hydroxylated monoclinic HfO2(001), with 7.6 bridging OH per nm², surface Hf atom (bonded to 6 O, and to O of the adsorbate; 1.1 Å below the adsorbate-free surface's top heavy atom) beside the adsorbed product of the step O-H* + Ti(OiPr)4 → O-Ti(OiPr)3* + iPrOH, coverage 0.95 per nm² | PBEsol ΔSCF on r2SCAN+rVV10 geometries (remark: its lab check passed, but had no case like this; its calibration, in a metal, may not carry over; the product may have lower forms; less sure for a transition metal in a compound) | E_B(Hf 4f7/2) (adsorbate-free surface E_vac = 0, calibrated to one experimental line): 20.87 eV
adsorbate-free monoclinic ZrO₂(1̄11) surface, ordered monolayer of the phosphonic acid C7H9O3P (R-PO(OH)2 → RPO3H* + H*, R = benzyl, H* on a surface anion), grafting density 4.51 molecules/nm², 2 per simulation cell | BEEF-vdW on rev-vdW-DF2 geometries (remark: not checked against measurements; a proton has passed between the heads, so the equation gives their average form) | reaction energy per molecule relative to the uncoated surface and gas-phase molecules (negative = favorable): -2.08 eV
O vacancy with added H and OH near the interface of GeO2 on Ge(001), a-GeO₂ side of interface 1, d = 0.4 Å | TASK (remark: one site in one model; one charge is only metastable; a lower structure may be missing; the same calculation in HSE06 missed its lab check) | Fermi energy relative to the Ge VBM at which charge states +2 and +1 are equally stable: 0.90 eV | Fermi energy relative to the Ge VBM at which charge states +2 and 0 are equally stable: -0.39 eV | Fermi energy relative to the Ge VBM at which charge states +1 and 0 are equally stable: -1.67 eV
Si0.5Ge0.5(100)-(2×1), with one H on each dimer atom, Al atom (in C2H6Al; bonded to 2 C, and to Si of the surface) of the adsorbed product of the step Si-H* + AlMe3 → Si-AlMe2* + CH4, coverage 0.82 per nm² | r2SCAN on r2SCAN+rVV10 geometries (remark: one random arrangement of the alloy; the product may have lower forms) | ground-state Bader charge of Al: 2.12 e | net Bader charge of the core-ionized aluminum atom, core-hole charge included: 1.39 e | extra electrons in the adsorbate's Bader volumes with the core hole relative to the ground state (overestimate of charge transfer): 1.20
decomposition of surface-bound HCHO to surface-bound HCO and H on Mo(110) with 6.2 coadsorbed I atoms per nm², supercell area of 1.12 nm² | optB88-vdW//rev-vdW-DF2 (remark: the same calculation in rev-vdW-DF2 missed its lab check on clean surfaces' barriers) | E_a from the adsorbed reactant: 0.46 eV | E_a of the reverse step, with the products adsorbed apart as the reference: 0.95 eV | change in transition-state energy from the clean surface, with both energies relative to the gas: 0.95 eV
the reaction SiH2I2* → SiHI2* + H* on Ni-terminated δ-Ni2Si(100) (axes b < a < c) precovered with 5.7 I per nm², 1.05 nm² cell | harmonic transition-state theory on optB88-vdW//rev-vdW-DF2 (remark: the same calculation in rev-vdW-DF2 missed its lab check on clean surfaces' barriers) | log10(k_rev/s⁻¹) at 300 °C, per site at unit coverages: 8.6 | log10 of the unblocked reaction probability per gas-surface encounter at 300 °C (no blocking by the layer): 0.0
amorphous gallium zinc oxide with an atomic Ga:Zn ratio of 2:1, Ga atom (bonded to 4 O; 2.47 Å from the defect) at interstitial H (charge -1; as a hydroxyl; nearest metals Ga at 2.5 Å, Zn at 2.5 Å, Zn at 2.5 Å, Ga at 3.0 Å and Ga at 3.0 Å) | HSE06 on r2SCAN geometries (remark: such values missed their lab check; a learned potential made the glass; metals trap two of the electrons; includes a lasting rearrangement of the glass; the sign means little, as η is near 1) | NQCC C_Q for Ga-71: 13.2 MHz
Si GB diffusion, Σ5 (001) twist boundary in fcc Al | RPBE (remark: the same calculation in r2SCAN missed its lab check) | segregation energy from the Al lattice interior, most stable bulk site as reference (negative = stable segregation): -0.20 eV